PBEsol ΔSCF on r2SCAN geometries run on diamond cubic Si (Fd-3m), In on Si's site next to Pt on Si's site, charge +1, atom: Si with 1 Pt at 2.34 Å and 3 Si at 2.36 to 2.37 Å, 2.3 Å from the defect (remark: such values missed their lab check; one k-point can split like atoms by about 0.3 eV; the frozen core may make Si's shifts 10 to 20% too large; less sure, as charge may have moved towards the hole) finished: ΔEB(Si 2p) relative to the perfect crystal = 0.41 eV
harmonic transition-state theory on rev-vdW-DF2 run on step in which adsorbed NH3 and adsorbed Cl react to give adsorbed NH2 and adsorbed HCl on Al/Ir-terminated IrAl(110) (remark: this method missed its lab check on barriers; a lower minimum lies just before the saddle) finished: log10 of the forward rate coefficient in s⁻¹ per surface site at 200 °C, for unit coverages of the reactants = -1.5, log10 of the forward rate coefficient in s⁻¹ per surface site at 300 °C, for unit coverages of the reactants = 0.7, log10 of the forward rate coefficient in s⁻¹ per surface site at 400 °C, for unit coverages of the reactants = 2.4
transition-state theory on r2SCAN+rVV10 run on TiN(111), with a full layer of O in the places of the next N, and H on one O in three, carrying the product of O-H* + RuO4 → O* and (RuO4·H)*, H2 adsorbed, supercell area of 0.93 nm² (remark: not checked against measurements; a structure isn't fully relaxed; includes a rearrangement of the surface; the adsorbed molecule has a nearly broken bond; the reference surface relaxed to a lower form) finished: Arrhenius Ea for molecular desorption at 250 °C = 0.99 eV, log10 of the prefactor of molecular desorption in s⁻¹ at 250 °C = 15.7, log10 k_des (k_des in s⁻¹) for desorption of the intact molecule at 150 °C = 3.9, log10 k_des (k_des in s⁻¹) for desorption of the intact molecule at 250 °C = 6.2, log10 k_des (k_des in s⁻¹) for desorption of the intact molecule at 350 °C = 7.7, log10 k_des (k_des in s⁻¹) for desorption of the intact molecule at 450 °C = 8.8
transition-state theory on ωB97M-V//PBE0-D3(BJ) run on gas-phase reaction WMe6 + NH3 → WMe5(NH2) + CH4 (remark: not checked against measurements; the barrier from the reactants' complex may be much higher) finished: log10 of the pseudo-first-order rate coefficient (s⁻¹) at 200 °C under 100 Pa of the co-reactant = -5.4, log10 of the pseudo-first-order rate coefficient (s⁻¹) at 300 °C under 100 Pa of the co-reactant = -4.1, log10 of the pseudo-first-order rate coefficient (s⁻¹) at 400 °C under 100 Pa of the co-reactant = -3.2
DD-PBE0 run on amorphous indium zinc oxide (In:Zn = 5:1 in atomic ratio) with interstitial hydrogen, n = 28 electron-trap sites, EF = E_CBM (remark: a learned potential made the glass) finished: proportion of sites with equilibrium charge state +1 = 100 %
r2SCAN+rVV10 run on Ca/Hf co-substituted wurtzite GaN with cation-site fractions of 16.7% Ca and 16.7% Hf, (0001) thin film under -2% biaxial strain, one quasirandom Ga32Ca8Hf8N48 supercell finished: density ρ = 6.406 g cm⁻³, effective polar phonon frequency for E ⊥ c = 508 cm⁻¹, ω_eff,∥ of the polar phonons (∥ c) = 461 cm⁻¹
DFT-LDA run on polar orthorhombic (Pca21) ZrO2 with Ga on 6.25% of the cation sites and compensating vacancies on 1.56% of the O sites, (001) film at +2% biaxial strain, one quasi-random Zr30Ga2O63 cell, single domain, axis 1 the long one and 3 along the polarization as counted from fluorite (remark: not checked against measurements) finished: piezoelectric strain coefficient d33,f of a clamped thin film, normal to the film plane = -5.74 pm/V
HSE06 on r2SCAN+rVV10 geometries run on Hf0.5Zr0.5O2 (polar orthorhombic, No. 29) doped with Ca and Nb on 6.25% and 12.5% of the cation sites respectively, stress-free, one Hf13Zr13Nb4Ca2O64 SQS, homogeneous ferroelectric reversal, oxygen shifting across the cation planes via the Pbcm phase (remark: not checked against measurements) finished: transition-state energy for polarization switching, relative to the initial polar state = 163.0 meV per formula unit